{"compound": "Mn adatom on Pt(111)", "method": "transition-state theory on RPBE with r2SCAN+rVV10's prefactor", "remark": "the same calculation in r2SCAN+rVV10 missed its lab check on barriers; only a scale, as the barrier is under 3 kT", "k_hop per path along the easiest direction (T = 400 °C) [s⁻¹]": 2.3e+11}
{"compound": "isolated Mo adatom on Al(111) whose top layer contains Mg at a fraction of 1/4", "method": "transition-state theory on PBEsol with r2SCAN+rVV10's prefactor", "remark": "not checked against measurements; the adatom is metastable, as it's lower once it enters or rearranges the surface; functionals disagree on its spin; the added element's arrangement is assumed", "k_hop per path along the easiest direction (T = 25 °C) [s⁻¹]": 46, "k_hop per path along the easiest direction (T = 100 °C) [s⁻¹]": 6800, "k_hop per path along the easiest direction (T = 250 °C) [s⁻¹]": 2e+06, "k_hop per path along the easiest direction (T = 400 °C) [s⁻¹]": 4.8e+07}
{"compound": "Zn adatom on Rh(111)", "method": "transition-state theory on r2SCAN+rVV10 with PBEsol's prefactor", "remark": "this method missed its lab check on barriers; the slab's magnetism may be an artefact; only a scale, as the barrier is under 3 kT", "k_hop per path along the easiest direction (T = 250 °C) [s⁻¹]": 1.8e+11, "k_hop per path along the easiest direction (T = 400 °C) [s⁻¹]": 3e+11}
{"compound": "a single Ru adatom on Cu(111) with a quarter monolayer of Cl", "method": "transition-state theory on r2SCAN+rVV10", "remark": "not checked against measurements; the search for paths was incomplete; the adatom is metastable, as it's lower once it enters or rearranges the surface; the added element's arrangement is assumed; the prefactor is assumed, and may be tenfold off", "k_hop per path along the easiest direction (T = 25 °C) [s⁻¹]": 1e+06, "k_hop per path along the easiest direction (T = 100 °C) [s⁻¹]": 3e+07, "k_hop per path along the easiest direction (T = 250 °C) [s⁻¹]": 1.5e+09, "k_hop per path along the easiest direction (T = 400 °C) [s⁻¹]": 1.4e+10}